First-principles data

formation of CH3* and an adsorbed oxygen atom from CH3O* on silicon-terminated C49-type TiSi2(021) (Miller indices for a < c < b) / r²SCAN+rVV10//rev-vdW-DF2 (remark: not checked against measurements) / energy of reaction with all species adsorbed separately: -1.23 eV
a-InGaZnO4 obtained at a quenching rate of 270 K ps⁻¹, Zn atom (bonded to 4 O; 3.64 Å from the defect) at an O vacancy (charge 0; the missing O was bonded to 2 In and 1 Ga; nearest metals Ga at 1.7 Å, In at 2.0 Å, In at 2.5 Å, Zn at 2.9 Å and In at 3.0 Å) / r²SCAN (remark: such values missed their lab check; a learned potential made the glass) / ⁶⁷Zn C_Q: 43.5 MHz / electric-field-gradient (EFG) asymmetry η: 0.75